Compound	Space group	Case	Theory	Remark	Ionization energy [eV]
PbSnSSe	R3m	(11-20) surface, 8.5 Å film	HSE06@PBE	-	4.90
MoWTe$_{4}$	C2/m, monoclinic	2D sheet, number of layers: 3	PBE+D3(BJ)	-	4.62
CdZnSeTe	P3m1	(11-20) surface, 4.3 Å film	LAK	-	5.94
CdMg$_{4}$S$_{5}$	I$\bar{4}$m2, tetragonal	(100) surface, slab thickness = 4.0 Å	PBEsol	-	6.27
Al$_{2}$InN$_{2}$As	P3m1, trigonal	(11$\bar{2}$0) surface, slab thickness = 3.5 Å	LDA	-	5.71
MgGeBr$_{6}$	-	point defect Sn$_{\mathrm{Ge}}$ in a sheet, 1-in-4 replacement	PBE	-	7.18
2H-WTe$_{2}$	-	2D sheet, layer count 1	vdW-DF-cx	-	4.84
BN	P-6m2	sheet, 2 layers	LDA	doubtful	6.14
WPBr	-	2D sheet	PBEsol	doubtful	3.19
cotunnite-type BaH$_{2}$	-	(100) surface, slab thickness = 9.9 Å	WC	-	4.71
Pt$_{4}$TeS$_{3}$Se$_{4}$	-	2D sheet	PBEsol	doubtful	5.76
SiO$_{2}$	-	slab model of the (100) surface, slab thickness of about 8 Å	HSE06@PBE	-	10.04